Simulation summary

We ran PBEsol on r2SCAN geometries on the model's only Ta atom bonded to five N in the electrode in a stack of m-HfO$_2$(001) between two TaN(001) contacts (remark: atoms' shifts narrowly missed their lab check; one small model of the interface; the stack has a lower, rebuilt form) and found that its Ta 4f binding-energy shift without final-state screening, taking the mean line inside the electrode as zero is -0.23 eV.